## clean Al(111), C atom (bonded to 2 F and C, and to Al of the surface; one of 2 alike) of intact adsorbed hexafluorobutadiene, coverage 0.91 per nm²
r²SCAN+rVV10 results
remark: at best metastable, as a reacted form is lower
shortest bond length C-F: 1.38 Å
longest bond length C-F: 1.39 Å
bond length C-C: 1.50 Å
bond length C-Al (to the surface): 2.10 Å
height above the adsorbate-free surface's top heavy atom: 2.4 Å

## clean m-ZrO$_{2}$(-111), C atom (bonded to 2 F and C) of intact adsorbed hexafluorobutadiene, coverage 0.75 per nm²
r²SCAN+rVV10 results
remark: at best metastable, as a reacted form is lower
shortest bond length C-F: 1.30 Å
longest bond length C-F: 1.31 Å
bond length C-C: 1.33 Å
height above the adsorbate-free surface's top heavy atom: 2.9 Å

## bare MgO(100) surface, C atom (bonded to 2 F and C) of intact adsorbed hexafluorobutadiene, coverage 0.71 per nm²
r²SCAN+rVV10 results
remark: at best metastable, as a reacted form is lower
shortest bond length C-F: 1.31 Å
longest bond length C-F: 1.32 Å
bond length C-C: 1.34 Å
height above the adsorbate-free surface's top heavy atom: 4.1 Å